Simulation summary

Compound; Space group; Functional; Result
Ca2FeAlO5; Ima2; r²SCAN+U; "elastic constant (C11) 215 GPa; elastic constant (C12) 105 GPa; elastic constant (C13) 81.0 GPa; elastic constant (C22) 263 GPa; elastic constant (C23) 88.8 GPa; elastic constant (C33) 256 GPa"
gallium vanadium oxide GaV₃O₈; Cm; r²SCAN+U; "elastic constant (C11) 304 GPa; elastic constant (C12) 132 GPa; elastic constant (C13) 87.7 GPa; elastic constant (C22) 253 GPa; elastic constant (C23) 96.1 GPa; elastic constant (C33) 190 GPa"
CaSn(CO₃)₂; R3̄; r2SCAN; elastic constant (C15) -2.7 GPa
Zn₂P₂O₇; P1̄; r2SCAN; "elastic constant (C45) 2.4 GPa; elastic constant (C46) -4.4 GPa; elastic constant (C56) -1.5 GPa"
In3SeS3; I-43m; r2SCAN; "elastic constant (C11) 91.8 GPa; elastic constant (C12) 34.4 GPa; elastic constant (C44) 27.7 GPa"
Ca-Mg compound CaMg; Pm3̄m; r2SCAN; "elastic constant (C11) 34.8 GPa; elastic constant (C12) 22.5 GPa; elastic constant (C44) 28.8 GPa"
europium indium arsenide EuIn₂As₂; P6₃/mmc; r²SCAN+rVV10; "elastic constant (C11) 100 GPa; elastic constant (C12) 31.4 GPa; elastic constant (C13) 33.1 GPa; elastic constant (C33) 90.7 GPa; elastic constant (C44) 30.5 GPa"
CsYbS2; R-3m; r²SCAN+rVV10; "elastic constant (C11) 82.5 GPa; elastic constant (C12) 21.5 GPa; elastic constant (C13) 27.2 GPa; elastic constant (C33) 93.2 GPa; elastic constant (C44) 25.7 GPa; elastic constant (C14) 10.2 GPa"